| formula | case | functional | remark | energy barrier relative to the adsorbed reactants [eV] | energy of the transition state with respect to the infinitely separated reactants [eV] | reverse barrier from the adsorbed products [eV] | effective activation barrier E_eff (maximum height of any state above any preceding state, desorption included) [eV] |
|---|---|---|---|---|---|---|---|
| α-cristobalite SiO2(101) with a single-silanol density of 4.9 nm⁻² | reaction O-Zr(NMe2)(OH)2* + H2O → O-Zr(OH)3* + HNMe2 (co-reactant's ligand exchange; following O-H* + Zr(NMe2)4 → O-Zr(NMe2)3* + HNMe2 and then O-Zr(NMe2)3* + H2O → O-Zr(NMe2)2(OH)* + HNMe2 and then O-Zr(NMe2)2(OH)* + H2O → O-Zr(NMe2)(OH)2* + HNMe2; the grafted Zr is bonded to one O and one OH of the surface), slab area 1.63 nm² per cell | HSE06-D3(BJ)//r2SCAN+rVV10 | r2SCAN+rVV10 missed its lab check on barriers | 0.41 | -0.40 | 1.06 | 0.97 |